Computed values

crystal & symmetry & theory & theoretical band gap [eV] \\
\hline
CsZnP & P63/mmc & hybrid DFT (HSE06) & 1.10 \\
PbAl4Sb4S & R3m & hybrid DFT (HSE06) & 1.07 \\